{"compound": "CaAgBr4", "space_group": "P21/c", "method": "r2SCAN+rVV10", "mean Bader atomic volume of silver [Å3]": 18.2, "mean Bader atomic volume of calcium [Å3]": 13.6, "mean Bader atomic volume of bromine [Å3]": 36.4}
{"compound": "SmGa", "space_group": "Cmcm", "method": "r2SCAN", "mean Bader atomic volume of samarium [Å3]": 22.3, "mean Bader atomic volume of gallium [Å3]": 28.4}